Calculated properties

- amorphous HfO2 with 6.7 OH per nm², reaction O-H* + Hf(NMe2)4 → O-Hf(NMe2)3* + HNMe2 (Hf(NMe2)4 = tetrakis(dimethylamido)hafnium) at a full inhibitor layer of imidazole (bound by imidazole + OH* → C3H3N2* + H2O; 3.3 per nm²), less one molecule per cell,, 1.19 nm² cell: ωB97M-V//r²SCAN+rVV10 (remark: not checked against measurements; from a constrained structure, not a true saddle; one patch of a glass that a learned potential made) energy of the transition state with respect to the separated reactants -1.33 eV, barrier height measured from the adsorbed state 0.09 eV, change in transition-state energy on inhibition, inhibited minus uninhibited, most favourable site on each surface 0.80 eV
- bare Cu(111), reaction Ru(EtCp)2 → C14H17Ru* + H* (by C-H scission; Ru(EtCp)2 = bis(ethylcyclopentadienyl)ruthenium) at a full inhibitor layer of 1-hexene (bound by BuCHCH2 → C6H11* + ½ H2; 2.7 per nm²), less one molecule per cell,, 1.48 nm² cell: r²SCAN+rVV10 (remark: not checked against measurements; an unconfirmed saddle) energy of the transition state with respect to the separated reactants 0.10 eV, barrier height measured from the adsorbed state 1.34 eV, change in transition-state energy on inhibition, inhibited minus uninhibited, most favourable site on each surface 0.14 eV
- bare TiN(100), reaction Ru(tmm)(CO)3 → Ru(tmm)(CO)2* + CO* (Ru(tmm)(CO)3 = tricarbonyl(trimethylenemethane)ruthenium) at a full inhibitor layer of imidazole (bound by imidazole → C3H3N2* + ½ H2; 3.9 per nm²), 1.78 nm² cell: r²SCAN+rVV10 (remark: not checked against measurements; from a constrained structure, not a true saddle; the inhibitors move aside, over an unknown barrier) energy of the transition state with respect to the separated reactants 1.28 eV, change in transition-state energy on inhibition, inhibited minus uninhibited, most favourable site on each surface 2.05 eV
- bare W(110) slab, reaction Hf(NMe2)4 → Hf(NMe2)3* + NMe2* (Hf(NMe2)4 = tetrakis(dimethylamido)hafnium) at a full inhibitor layer of butyltrihydroxysilane (bound by Si(nBu)(OH)3 → SiC4H11O3* + ½ H2; 5.4 per nm²), less one molecule per cell,, 1.48 nm² surface unit cell: rev-vdW-DF2//r²SCAN+rVV10 (remark: not checked against measurements; from a constrained structure, not a true saddle; the inhibitors move aside, over an unknown barrier; the reference layer relaxed to a lower form) energy of the transition state with respect to the separated reactants 5.18 eV, barrier height measured from the adsorbed state 5.72 eV, change in transition-state energy on inhibition, inhibited minus uninhibited, most favourable site on each surface 8.19 eV
- a-SiO$_2$ slab with 4.1 surface OH per nm², reaction O-H* + MoCl5 → O-MoCl4* + HCl at a full inhibitor layer of (dimethylamino)dimethyl(octyl)silane (bound by SiMe2(nOct)(NMe2) + H* → SiC10H23* + C2H7N; 2.8 per nm²), 1.45 nm² surface unit cell: optB88-vdW//r²SCAN+rVV10 (remark: not checked against measurements; a higher saddle may lie on the way; an unconfirmed saddle; one patch of a glass that a learned potential made; the slab has a lower form) energy of the transition state with respect to the separated reactants 2.46 eV, barrier height measured from the adsorbed state 3.60 eV, change in transition-state energy on inhibition, inhibited minus uninhibited, most favourable site on each surface 3.08 eV
- bare Ru(0001) slab, reaction Ru(acac)3 → Ru(acac)2* + acac* (Ru(acac)3 = tris(acetylacetonato)ruthenium) at a full inhibitor layer of aniline (bound by aniline → C6H6N* + ½ H2; 1.9 per nm²), 1.57 nm² surface unit cell: optB88-vdW//r²SCAN+rVV10 (remark: not checked against measurements; an unconfirmed saddle; its electronic state is in doubt) energy of the transition state with respect to the separated reactants 0.28 eV, barrier height measured from the adsorbed state 1.55 eV, change in transition-state energy on inhibition, inhibited minus uninhibited, most favourable site on each surface 3.19 eV
- a-Al$_2$O$_3$ slab with 7.2 surface OH per nm², reaction MoCl5 → MoCl4* + Cl* at a full inhibitor layer of FC6H4NH2 (bound by FC6H4NH2 + OH* → C6H5NF* + H2O; 3.6 per nm²), less one molecule per cell,, 1.11 nm² surface unit cell: HSE06-D3(BJ)//r²SCAN+rVV10 (remark: not checked against measurements; an unconfirmed saddle; one patch of a glass that a learned potential made; the slab has a lower form) energy of the transition state with respect to the separated reactants -0.99 eV, barrier height measured from the adsorbed state 0.73 eV, change in transition-state energy on inhibition, inhibited minus uninhibited, most favourable site on each surface 0.97 eV